Computed values

crystal & case & method & remark & net Ru growth per cycle at 200 °C [atoms/nm²] & net Ru growth per cycle at 300 °C [atoms/nm²] \\
\hline
Ru(cod)(CO)$_{3}$/purge/HI/purge/H$_{2}$/purge cycle for thermal ALD of Ru on Ru(0001) & doses: 10 Pa for 2 s then 100 Pa for 10 s then 100 Pa for 10 s, with 5 s purges, cod: 1,5-cyclooctadiene & a mean-field microkinetic model on RPBE//rev-vdW-DF2 (worse than guessing on published processes) & this model missed its lab check; the model has no sink for the precursor's carbon, so any that stays limits growth; no growth of Ru, with solid C favoured; that may be false, as this functional puts deposition too far uphill & 0.00 & 0.00 \\